Compound, Theory, Remark, "Surface reaction energy ΔE, each adsorbate in its own cell [eV]"
the reaction CCHCHCHCHC* + O* → CCHCHCHCC* + OH* on Ir(100), optB88-vdW//rev-vdW-DF2, not checked against measurements, -0.35